Simulation summary

At the HSE06 with spin-orbit coupling level, Be₄CdTe₅ (I4̄) shows an overall weight of one spin axis in the VB-edge spin texture with the HSE06 hybrid functional of 53 %, a conduction-band-edge spin splitting calculated with HSE06 of 0.000 meV, a HSE06 k-linear spin-splitting coefficient at the CBM of 0.02 eV Å, a Rashba contribution to the spin texture at the conduction band edge (HSE06) of 0.00 %, a valence-band-edge valley splitting calculated with HSE06 of 0.000 meV and an Eg^dir − Eg (HSE06+SOC) of 0.82 eV.
At the HSE06 with spin-orbit coupling level, AlMg₂AgTe₄ (I4̄2m) shows an overall weight of one spin axis in the VB-edge spin texture with the HSE06 hybrid functional of 50 %, a conduction-band-edge spin splitting calculated with HSE06 of 0.000 meV, a HSE06 k-linear spin-splitting coefficient at the CBM of 0.00 eV Å, a Rashba contribution to the spin texture at the conduction band edge (HSE06) of 0.00 %, a valence-band-edge valley splitting calculated with HSE06 of 0.000 meV and an Eg^dir − Eg (HSE06+SOC) of 0.00 eV.